Relaxed structures from a DFT study of Ni substituting for Cu at the Σ5 (310)[001] symmetric tilt grain boundary in θ-CuAl2

They can include metastable forms and reference structures, such as a clean host or a free molecule. Learned potentials proposed many of the starting structures, and made any amorphous part.

A bicrystal and its third vector (Al112Cu55Ni), relaxed in r2SCAN:
168
Lattice="9.5995 0 -0.0008 -2.3999 9.4891 0.0029 -0.0021 0.0077 26.6802" pbc="T T T"
Cu 1.185 1.058 0
Cu 3.591 1.056 0.001
Cu 5.985 1.057 0.001
Cu 8.39 1.056 0.001
Al -0.011 3.392 0.001
Al 4.789 3.391 0.001
Al 2.387 5.223 0.001
Al 7.188 5.226 0.001
Al -0.01 6.387 0
Al 4.789 6.386 0.004
Al 2.385 8.303 0.002
Al 7.185 8.304 0.001
Al -0.012 8.803 1.519
Al 4.787 8.802 1.52
Al 2.39 2.55 1.647
Al 7.189 2.549 1.648
Cu -1.184 4.742 1.987
Cu 1.163 4.74 1.991
Cu 3.616 4.742 1.986
Cu 5.963 4.74 1.989
Al -0.013 0.725 2.249
Al 4.788 0.725 2.249
Al 2.388 6.944 2.27
Al 7.186 6.945 2.27
Al -0.013 3.112 3.516
Al 4.786 3.112 3.514
Al -0.011 6.296 3.624
Al 4.789 6.295 3.622
Cu -1.209 8.555 3.791
Cu 1.184 8.556 3.795
Cu 3.591 8.554 3.793
Cu 5.982 8.556 3.795
Al 2.387 1.298 4.083
Al 7.187 1.297 4.084
Al 2.389 4.502 4.219
Al 7.189 4.502 4.218
Al 2.386 6.934 5.392
Al 7.185 6.932 5.39
Al -0.013 0.59 5.47
Al 4.786 0.594 5.468
Cu 1.189 2.83 5.734
Cu 3.585 2.831 5.73
Cu 5.988 2.832 5.733
Cu 8.385 2.829 5.73
Al -0.01 5.077 6.007
Al 4.785 5.077 6.01
Al -0.012 8.287 6.058
Al 4.786 8.288 6.06
Al 2.388 1.19 7.288
Al 7.18 1.193 7.291
Al 7.186 4.413 7.344
Al 2.385 4.406 7.351
Cu 5.979 6.645 7.63
Cu -1.211 6.656 7.619
Cu 1.191 6.652 7.636
Cu 3.586 6.656 7.624
Al 2.386 8.895 7.879
Al 7.184 8.891 7.879
Al -0.012 2.552 7.963
Al 4.786 2.562 7.963
Al -0.017 4.987 9.135
Al 4.755 4.984 9.183
Al -0.013 8.19 9.265
Al 4.782 8.194 9.267
Cu 1.194 0.94 9.546
Cu 3.583 0.932 9.546
Cu 5.981 0.945 9.562
Cu 8.376 0.928 9.55
Al 7.186 3.189 9.727
Al 2.409 3.214 9.765
Al 7.195 6.377 9.834
Al 2.412 6.338 9.874
Al -0.02 2.53 11.06
Al 4.762 2.588 11.095
Al 2.383 8.76 11.085
Al 7.176 8.765 11.092
Cu 1.191 4.74 11.37
Ni 3.56 4.73 11.365
Cu 8.364 4.738 11.373
Cu 6.033 4.751 11.352
Al -0.034 6.934 11.695
Al 4.722 6.897 11.683
Al 2.382 0.648 11.804
Al 7.174 0.692 11.823
Al 2.458 3.119 13.129
Al -0.025 1.186 13.34
Al 4.775 1.167 13.321
Al 7.105 3.118 13.342
Al 4.764 4.425 13.325
Al 2.384 6.073 13.288
Al 7.197 6.102 13.343
Cu -1.229 8.437 13.341
Cu 1.181 8.41 13.336
Cu 3.573 8.436 13.337
Cu 5.971 8.425 13.325
Al -0.019 4.137 13.352
Al 2.382 0.724 14.827
Al 7.169 0.695 14.846
Al -0.022 6.934 14.979
Al 4.769 6.952 14.99
Cu 8.355 4.75 15.313
Cu 1.206 4.755 15.311
Cu 3.549 4.755 15.341
Cu 6.003 4.752 15.328
Al -0.022 2.547 15.625
Al 4.773 2.554 15.564
Al 2.372 8.774 15.578
Al 7.177 8.77 15.578
Al 2.379 6.385 16.848
Al 7.182 6.381 16.846
Al 2.378 3.206 16.959
Al 7.173 3.198 16.951
Cu 1.185 0.939 17.119
Cu 3.573 0.949 17.112
Cu 5.977 0.944 17.119
Cu 8.371 0.939 17.121
Al -0.023 8.202 17.411
Al 4.776 8.203 17.419
Al -0.021 4.997 17.546
Al 4.779 5.001 17.557
Al -0.02 2.562 18.716
Al 4.778 2.564 18.716
Al 2.375 8.912 18.796
Al 7.18 8.91 18.801
Cu -1.218 6.671 19.064
Cu 1.177 6.671 19.061
Cu 3.58 6.675 19.069
Cu 5.978 6.672 19.064
Al 2.38 4.427 19.34
Al 7.178 4.425 19.333
Al 2.379 1.209 19.383
Al 7.175 1.207 19.385
Al -0.019 8.309 20.625
Al 4.782 8.31 20.627
Al -0.02 5.09 20.678
Al 4.781 5.088 20.676
Cu 1.181 2.844 20.948
Cu 5.982 2.844 20.949
Cu 8.378 2.843 20.948
Cu 3.578 2.842 20.95
Al -0.02 0.606 21.214
Al 4.78 0.606 21.212
Al 2.378 6.949 21.298
Al 7.179 6.948 21.297
Al 2.381 4.514 22.464
Al 7.181 4.514 22.463
Al 2.381 1.313 22.6
Al 7.181 1.313 22.599
Cu -1.214 8.57 22.891
Cu 1.177 8.573 22.889
Cu 3.586 8.57 22.891
Cu 5.977 8.573 22.89
Al -0.016 6.312 23.061
Al 4.784 6.311 23.06
Al -0.02 3.128 23.167
Al 4.781 3.128 23.166
Al -0.018 0.741 24.434
Al 4.782 0.741 24.434
Al 2.381 6.961 24.414
Al 7.181 6.96 24.413
Cu -1.19 4.758 24.695
Cu 1.158 4.755 24.694
Cu 3.61 4.758 24.695
Cu 5.957 4.756 24.693
Al 2.386 2.565 25.034
Al 7.185 2.565 25.034
Al -0.017 8.819 25.164
Al 4.782 8.817 25.164

A bicrystal and its third vector (Al56Cu27Ni), relaxed in r2SCAN:
84
Lattice="4.7997 0 0.0002 2.3999 9.4891 0.0063 0.0009 0.0175 26.6371" pbc="T T T"
Cu 1.195 1.043 0.005
Cu 3.599 1.044 0.004
Al 4.799 3.381 0.004
Al 2.396 5.22 0.005
Al 4.797 6.375 0.008
Al 2.395 8.291 0.005
Al 4.798 8.783 1.519
Al 2.397 2.541 1.65
Cu 3.626 4.733 1.988
Cu 5.973 4.733 1.992
Al 4.798 0.715 2.249
Al 2.399 6.937 2.272
Al 4.8 3.102 3.511
Al 4.799 6.292 3.619
Cu 5.995 8.548 3.796
Cu 3.603 8.551 3.791
Al 2.399 1.29 4.086
Al 2.401 4.506 4.217
Al 2.4 6.931 5.395
Al 4.799 0.595 5.463
Cu 1.202 2.835 5.731
Cu 3.598 2.833 5.723
Al 4.8 5.08 6.01
Al 4.799 8.289 6.059
Al 2.399 1.194 7.28
Al 2.399 4.417 7.34
Cu 3.602 6.663 7.622
Cu 5.998 6.65 7.642
Al 2.4 8.9 7.875
Al 4.801 2.572 7.955
Al 4.768 4.994 9.176
Al 4.801 8.21 9.263
Cu 3.597 0.942 9.531
Cu 1.204 0.971 9.544
Al 2.427 3.224 9.754
Al 2.435 6.365 9.867
Al 4.77 2.592 11.064
Al 2.399 8.786 11.07
Cu 1.233 4.763 11.344
Ni 3.582 4.742 11.358
Al 4.734 6.907 11.677
Al 2.397 0.687 11.792
Al 2.405 3.152 13.14
Al 4.792 1.201 13.301
Al 4.783 4.336 13.312
Al 2.426 6.098 13.269
Cu 5.994 8.433 13.299
Cu 3.591 8.465 13.319
Al 2.394 0.761 14.796
Al 4.798 6.968 14.956
Cu 1.232 4.779 15.288
Cu 3.577 4.785 15.315
Al 2.39 8.808 15.546
Al 4.794 2.579 15.556
Al 2.4 6.418 16.814
Al 2.397 3.228 16.923
Cu 1.199 0.974 17.084
Cu 3.59 0.974 17.082
Al 4.795 8.236 17.382
Al 4.804 5.026 17.522
Al 4.796 2.59 18.682
Al 2.396 8.938 18.762
Cu 3.601 6.7 19.033
Cu 5.997 6.699 19.028
Al 2.396 1.23 19.348
Al 2.399 4.453 19.307
Al 4.8 5.108 20.638
Al 4.799 8.333 20.592
Cu 1.201 2.863 20.913
Cu 3.596 2.863 20.916
Al 4.798 0.626 21.181
Al 2.398 6.966 21.262
Al 2.397 4.533 22.43
Al 2.397 1.325 22.563
Cu 3.602 8.585 22.855
Cu 5.994 8.585 22.852
Al 4.799 6.327 23.027
Al 4.8 3.138 23.131
Al 4.799 0.751 24.397
Al 2.397 6.973 24.377
Cu 3.625 4.769 24.656
Cu 5.972 4.768 24.656
Al 2.397 2.576 24.997
Al 4.799 8.818 25.128
